DFT results

bare Cu(111), surface Cu atom (bonded to 9 Cu, and to Ga of the adsorbate; level with the adsorbate-free surface's top heavy atom; one of 3 alike) beside reacted GaCl3 (split into ClGa (on Cu) and 2 × Cl (on Cu)), coverage 1.14 per nm² by RPBE ΔSCF on r2SCAN+rVV10 geometries (remark: its lab check passed, but had no case like this; other products may be lower) -> core-level Cu 2p3/2 binding energy (from the Fermi level, calibrated to one measured line) 932.97 eV, core-level Cu 2p3/2 binding-energy shift (relative to the substrate's own line) 0.16 eV